Si(111) surface with each topmost Si atom bonded to one H atom, etch step H(g) → H (on the site's neighbour Si), with none of the surface's bonds parted (the first reaction of H• near the Ge-Si back bond of (*Si)GeH2(OH)), 1.15 nm² cell by rev-vdW-DF2//r²SCAN+rVV10 (remark: not checked against measurements) → adsorption energy before reaction (negative if bound) -0.10 eV, reaction energy (from the separated reactants to the product) -0.82 eV
SiO2(101) (α-cristobalite, 4.9 single silanols/nm²), reaction O-AlEt(OH)* + H2O → O-Al(OH)2* + C2H6 (co-reactant's ligand exchange; following O-H* + AlEt3 → O-AlEt2* + C2H6 and then O-AlEt2* + H2O → O-AlEt(OH)* + C2H6; the grafted Al is bonded to one O and one OH of the surface), 1.63 nm² cell by HSE06-D3(BJ)//r²SCAN+rVV10 with a ωB97M-V cluster correction (remark: not checked against measurements; includes a rearrangement of the surface) → adsorption energy before reaction (negative if bound) -1.06 eV
H-covered Ge(110), reaction SiH3CH3(g) + H* → SiH2CH3* + H2(g) (exchange with a surface group; the two bonds swap partners) at a surface Ge atom, 1.36 nm² cell by r²SCAN+rVV10 (remark: not checked against measurements) → adsorption energy before reaction (negative if bound) -0.19 eV, reaction energy (from the separated reactants to the separated products) -0.28 eV, reaction energy (from the separated reactants to the adsorbed products, before desorption) -0.31 eV, desorption energy of the gaseous product 0.02 eV